Simulation summary

crystal & system & method & remark & result \\
\hline
clean (110) surface of tungsten & reaction MoCl5 → MoCl4* + Cl* at a full inhibitor layer of 2,2,6,6-tetramethyl-3,5-heptanedione (enol) (bound by Hthd → C11H19O2* + ½ H2; 1.3 per nm²), less one molecule per cell,, 1.48 nm² periodic slab model & r²SCAN+rVV10 & not checked against measurements; other bonds change too & reaction energy (from the separated reactants to the adsorbed products) -7.71 eV \\
the reaction hfac* + HCOOH* → Hhfac* + HCOO* on Ir(211) & Hhfac: hexafluoroacetylacetone (enol), hfac: hexafluoroacetylacetonate & optB88-vdW//rev-vdW-DF2 & not checked against measurements & reaction energy (each species adsorbed separately) -0.79 eV \\
H-terminated Si(001)-(2×1) except at the reaction site & reaction Si2H5* + H* → SiH2* + SiH4(g) (elimination from an adsorbed fragment; the group's SiH3 leaves with the other site's H, and its Si atom bonds to that site) at the two atoms of one dimer (Ge-Si2H5 and Ge-H), 2.36 nm² simulation cell & HSE06-D3(BJ)//r²SCAN+rVV10 with a CCSD(T) cluster correction & not checked against measurements & reaction energy (to the separated products) 1.20 eV; reaction energy (to the adsorbed products, before desorption) 0.91 eV; desorption energy of the gaseous product 0.29 eV \\
CH$_{3}$CH* → CH$_{2}$CH* + H* on Ru(10-15) & - & optB88-vdW//rev-vdW-DF2 & not checked against measurements & reaction energy (each species adsorbed separately) -0.16 eV \\
the reaction CH2C(O)CHC(CH2)O* → CH2C(O)CHC(CH)O* + H* on Pt(111) & - & r²SCAN+rVV10//rev-vdW-DF2 & not checked against measurements & reaction energy (each species adsorbed separately) 0.17 eV \\
Ti(NH$_{2}$)Br(a) → Ti(NH)Br(a) + H(a) on TiN(100)-N/Ti & - & rev-vdW-DF2 & this method puts whole depositions too far uphill & reaction energy (each species adsorbed separately) 0.67 eV \\
the reaction cyclo[CH2CH2CHCHCH]* → CpH* + H* on Ni/Si-terminated NiSi(010) (axes b < a < c) & - & RPBE//rev-vdW-DF2 & not checked against measurements & reaction energy (each species adsorbed separately) -0.16 eV \\
CHCHCHCHC + O → CCHCHCHC + OH reaction with all species adsorbed on Co(0001) & - & rev-vdW-DF2 & not checked against measurements & reaction energy (each species adsorbed separately) -0.02 eV \\
reaction EtCpH* → (EtCp)* + H* on Si-terminated IrSi(011) (axes b < a < c) & EtCpH: 1-ethylcyclopentadiene & optB88-vdW//rev-vdW-DF2 & not checked against measurements & reaction energy (each species adsorbed separately) 0.32 eV \\
*SiHCl$_{3}$ → *SiCl$_{3}$ + *H on Mo$_{3}$Si(110) (Si-terminated) & - & optB88-vdW//rev-vdW-DF2 & not checked against measurements & reaction energy (each species adsorbed separately) -0.79 eV \\
a-WO$_{3}$ with 4.1 OH/nm² (W native oxide model) & reaction C2H3O2* + H2O → AcOH + OH* at a full inhibitor layer of acetic acid (bound by AcOH + OH* → C2H3O2* + H2O; 3.4 per nm²), 1.46 nm² periodic slab model & rev-vdW-DF2//r²SCAN+rVV10 & r2SCAN+rVV10 missed its lab check on layers' densities and losses; one patch of a glass that a learned potential made; other bonds change too & reaction energy (from the separated reactants to the adsorbed products) -0.92 eV; reaction energy (from the separated reactants to the separated products) -0.48 eV; desorption energy of the gaseous product 0.44 eV \\
reaction Ti(N(CH3)2)(Cp)* → Ti(Cp)* + N(CH3)2* on Al-terminated Al3Ti(110) & - & optB88-vdW//rev-vdW-DF2 & this method puts whole depositions too far uphill & reaction energy (each species adsorbed separately) -0.03 eV \\